First-principles data

formula	case	method	remark	result
oxygen vacancy in amorphous In–Ga–Zn–O (In:Ga:Zn = 1:4:1)	174-atom sample no. 3	HSE06 (relaxed in HSE06) + transition-state theory with r2SCAN prefactors	a learned potential made the glass; not checked against measurements	log10 of the diffusivity's Arrhenius prefactor in cm²/s (charge +2, 100 to 400 °C) -0.5
an O vacancy in amorphous In-Ga-Zn oxide (In:Ga:Zn = 4:2:3)	168-atom sample no. 3	HSE06 (relaxed in HSE06) + transition-state theory with r2SCAN prefactors	a learned potential made the glass; not checked against measurements; corrected for the glass's own relaxation	log10 of the diffusivity's Arrhenius prefactor in cm²/s (charge +2, 100 to 400 °C) 0.0
V_O in a-In-Zn-O (In:Zn = 1:5)	150-atom sample no. 5	HSE06 + transition-state theory with r2SCAN prefactors	a learned potential made the glass; not checked against measurements	log10 of the diffusivity's Arrhenius prefactor in cm²/s (charge +2, 100 to 400 °C) -0.3
H_i in a-In-Ga-Zn-O (In:Ga:Zn = 2:1:2)	161-atom sample no. 7	HSE06 + transition-state theory with r2SCAN prefactors	a learned potential made the glass; the activation energy is too high, to judge by measurements	log10 of the diffusivity's Arrhenius prefactor in cm²/s (charge +1, 100 to 400 °C) -0.9
oxygen vacancy in amorphous In–Ga–Zn–O (In:Ga:Zn = 4:1:1)	174-atom sample no. 4	r2SCAN + transition-state theory	a learned potential made the glass; not checked against measurements; corrected for the glass's own relaxation	log10 of the diffusivity's Arrhenius prefactor in cm²/s (charge +2, 100 to 400 °C) -0.8
H_i in a-In-Ga-Zn-O (In:Ga:Zn = 1:3:6)	154-atom sample no. 2	HISS + transition-state theory with r2SCAN prefactors	a learned potential made the glass; the activation energy is too high, to judge by measurements	log10 of the diffusivity's Arrhenius prefactor in cm²/s (charge +1, 100 to 400 °C) -0.5
H_i in a-In-Ga-Zn-O (In:Ga:Zn = 3:2:1)	174-atom sample no. 3	r2SCAN + transition-state theory	a learned potential made the glass; the activation energy is too high, to judge by measurements	log10 of the diffusivity's Arrhenius prefactor in cm²/s (charge +1, 100 to 400 °C) -0.6
interstitial H in amorphous Ga-Zn oxide (Ga:Zn = 1:5)	150-atom sample no. 1	HISS + transition-state theory with r2SCAN prefactors	a learned potential made the glass; the activation energy is too high, to judge by measurements	log10 of the diffusivity's Arrhenius prefactor in cm²/s (charge +1, 100 to 400 °C) -0.8
an O vacancy in amorphous In-Ga oxide (In:Ga = 1:2)	180-atom sample no. 1	HISS + transition-state theory with r2SCAN prefactors	a learned potential made the glass; not checked against measurements; a lower path may be missing	log10 of the diffusivity's Arrhenius prefactor in cm²/s (charge +2, 100 to 400 °C) 0.3
low-density amorphous InGaZnO4 (mass density 4.75 g/cm³) containing an H_i defect	168-atom sample no. 2	HSE06 + transition-state theory with r2SCAN prefactors	a learned potential made the glass; the activation energy is too high, to judge by measurements	log10 of the diffusivity's Arrhenius prefactor in cm²/s (charge +1, 100 to 400 °C) -1.5
interstitial H in amorphous In-Ga-Zn oxide (In:Ga:Zn = 1:1:4)	156-atom sample no. 1	HISS + transition-state theory with r2SCAN prefactors	a learned potential made the glass; the activation energy is too high, to judge by measurements	log10 of the diffusivity's Arrhenius prefactor in cm²/s (charge +1, 100 to 400 °C) -0.8